We ran binary-encounter-Bethe (BEB) theory on Hartree-Fock orbitals with an ωB97M-V threshold on gaseous In(AsH3) (name: (arsine)indium) (remark: not checked against measurements) and found that its Maxwellian electron-impact ionization rate coefficient at Te = 2 eV is 3.4e-15 m³/s, its Maxwellian electron-impact ionization rate coefficient at Te = 3 eV is 1.2e-14 m³/s, its Maxwellian electron-impact ionization rate coefficient at Te = 5 eV is 3.9e-14 m³/s and its Maxwellian electron-impact ionization rate coefficient at Te = 10 eV is 1.2e-13 m³/s.

We ran binary-encounter-Bethe (BEB) theory on Hartree-Fock orbitals with an ωB97M-V threshold on gaseous MoCl(NCMe) (name: (acetonitrile)chloromolybdenum) (remark: not checked against measurements; Hartree-Fock's electronic state may differ from DFT's; a ground state's spin is unsure) and found that its Maxwellian electron-impact ionization rate coefficient at Te = 2 eV is 1.1e-15 m³/s, its Maxwellian electron-impact ionization rate coefficient at Te = 3 eV is 6.4e-15 m³/s, its Maxwellian electron-impact ionization rate coefficient at Te = 5 eV is 3.1e-14 m³/s and its Maxwellian electron-impact ionization rate coefficient at Te = 10 eV is 1.3e-13 m³/s.